| Compound | Symmetry | Case | Method | C nearest-neighbour distance at the dislocation core (q = 0) [Å] | net atomic charge of C at the dislocation core from Löwdin population analysis, charge state 0 [e] | Core-centre distance of the minimum-energy site, charge 0 [Å] | Percentage excess in Voronoi volume, in the pristine core, at its preferred site in charge state 0 [%] |
|---|---|---|---|---|---|---|---|
| hexagonal silicon carbide | P63mc | C on Si's site at the C core of the basal 30° Shockley partial, 4H polytype, Burgers vector 1/3⟨1-100⟩, line along ⟨11-20⟩, glide plane (0001), core structure: glide set, with its core atoms paired along the line, one defect per 12.3 Å of line | DFT (r2SCAN) | 1.58 | 0.10 | 1.6 | -1.4 |